First-principles data

HSE06 hybrid DFT gives B3 LiCl a calculated lowest direct bandgap of 7.45 eV. Experiment gives LiCl (NaCl structure, Fm-3m) a band gap of 9.5 eV (approximate value).

r2SCAN+rVV10 predicts that La2BiS5 [P-1] has a calculated lowest direct bandgap of 1.56 eV.

r2SCAN meta-GGA gives YAg3PdO4 [C2/m] a calculated lowest direct bandgap of 1.52 eV.

HSE06 hybrid DFT gives Cs6K2AuTl11 [R-3c] a calculated lowest direct bandgap of 0.75 eV.